Calculated properties

Formula & Space group & System & Functional & Remark & Result \\
\hline
Ba$_{3}$Ru$_{2}$IrO$_{9}$ & R-3m, No. 166 & (10-11) surface plane & r²SCAN & - & E$_{surf}$ 0.8 J/m^2 \\
dmitryivanovite (calcium monoaluminate) & - & C at an interstitial site (C$_{i}$) & r²SCAN & with one O atom pushed out of its site & E$_{b}$ of one added C atom -5.64 eV \\
CeRu2CP & Cmcm & - & r2SCAN+rVV10 & - & atomic volume 15 A^3/atom \\
NiC$_{4}$O$_{4}$ & Pa-3, No. 205 & - & r2SCAN+rVV10 & - & magnetic moment per atom 0.0 μB per atom \\
TlBS2 & R-3m & - & HSE & - & theoretical band-gap energy 2.5 eV \\
Mg$_{3}$IrO$_{6}$ & R3, No. 146 & - & r²SCAN & the magnetic order is undecided & magnetic moment per atom 0.0 μB per atom \\
Sc$_{3}$Tl & P6$_{3}$/mmc, No. 194 & - & r²SCAN & - & ΔH$_{f}$ -0.3 eV per atom \\
LiH2SeI & Pmma & - & r2SCAN+D4 & - & incompressibility 14 GPa \\